| Compound | Space group | System | Theory | Remark | Cu 2p XPS chemical shift vs. Cu on the Al site (q = -2) [eV] | Cu 2p BE shift due to initial-state effects, relative to the Cu-on-Al defect at q = -2 [eV] | Core-hole screening contribution to the Cu 2p binding-energy shift with respect to substitutional Cu_Al with charge -2 [eV] |
|---|---|---|---|---|---|---|---|
| α-Al₂O₃ | R3̄c, No. 167 | interstitial Cu atom, charge +1, atom: Cu with 6 O at 2.06 Å and 2 Al at 2.18 to 2.19 Å, part of the defect | r2SCAN ΔSCF | such values missed their lab check, which had only other elements | 2.78 | 2.64 | 0.14 |